Simulation summary

Calculations on the MoI3···SiH3I product complex formed by gas-phase abstraction from MoI4 by SiH3 (quartet) with PW6B95-D3(BJ)//ωB97X-D3(BJ) (remark: not checked against measurements) yield an enthalpy at 298 K relative to the separated reactants of -119.7 kJ/mol.